DFT results

crystal & system & functional & remark & dNN(Co–Si) [Å] & bond-stretching force constant k between Co and its nearest Si neighbor [eV/Å²] & Co–Si distance (2nd to 4th nearest Si atoms) [Å] & Co–Si stretching force constant for the 2nd to 4th nearest Si atoms [eV/Å²] \\
\hline
diamond cubic Si & substitutional Co dopant, neutral, 1 unpaired electron & PBEsol & rough, as its electronic state depends on the k-points & 2.22 & 8.5 & 2.23 & 7.7 \\